Calculated properties

formula & symmetry & case & method & result & measured \\
\hline
K2CS3·2H2O & P1 & - & DD-r2SCANH & calculated electronic band gap 4.36 eV & - \\
U$_2$SiB & Pmn2$_1$ & - & DFT (r2SCAN) & heat of formation -0.28 eV per atom & - \\
Mn$_3$IrPd$_2$ & P4/mmm & - & DFT (PBE) & crystal density 11.11 g/cm^3; energy above the convex hull of competing phases 9 meV/atom; atomisation energy per atom 4.70 eV per atom; total DOS at the Fermi energy 0.24 per eV per atom & - \\
CeMg$_2$Si$_2$ & P4/mmm & - & DFT (PBE) & site magnetic moment (max.) 0.73 μ_B; spontaneous magnetization 0.00 T; magnitude of the spin polarization at the Fermi level 0.0 %; energy advantage of parallel spin alignment over the best alternative arrangement -17 meV per magnetic atom & - \\
β-Ga$_2$O$_3$ & - & - & hybrid DFT (HSE06) & calculated smallest direct gap 4.17 eV; crystal density 5.91 g/cm^3 & smallest direct gap = 4.9 eV (β, ARPES), density = 5.88 g/cm³ (beta) \\
sulphotsumoite (Bi$_3$Te$_2$S) & - & - & r2SCAN+rVV10 & average volume per atom 32.3 Å3/atom & - \\
Na8Fe3S8 & C2 & - & DFT (r2SCAN) & average volume per atom 21.4 Å3/atom & - \\
Ti$_3$Bi & Pm$\bar{3}$m & spin-unpolarized & r2SCAN+rVV10 & crystal density 7.93 g/cm^3; atomisation energy per atom 4.46 eV per atom; total DOS at the Fermi energy 1.493 per eV per atom & - \\